formula  case  method  remark  result
C_O-H complex near the a-SiO$_2$/a-InGaZnO$_4$ interface  1.2 Å deep in a-SiO$_2$, measured from interface 1  TASK  one site in one model; a metastable level in HSE06; its depth differs with its charge; the same calculation in HSE06 missed its lab check  transition level above valence band of amorphous InGaZnO4 (+1/0) 0.95 eV
N on O's site near the interface of amorphous Al2O3 on amorphous InGaZnO4  2.5 Å into the amorphous InGaZnO4 from interface 1  HISS  one site in one model; a metastable level in HSE06; the glass itself may hold the carrier; includes a wider rearrangement of the stack; the same calculation in HSE06 missed its lab check  transition level above valence band of amorphous InGaZnO4 (+5/+4) 2.71 eV